At the DFT-r2SCAN level, rutile GeO₂ (P42/mnm) doped with F on 3.12% of the O sites (2.2×10²¹ cm⁻³) (periodic array of neutral dopants, at the undoped r2SCAN lattice, site symmetry mm2) (remark: not checked against measurements) shows a mean bond distance between the fluorine atom and its first neighbours of 2.031 Å, a d_min(F–NN) of 2.022 Å, a length of the longest bond between fluorine and its nearest neighbours of 2.049 Å, a displacement of the F atom from its ideal lattice site of 0.01 Å and an average nearest-neighbor distance of the replaced atom in the undoped crystal of 1.888 Å.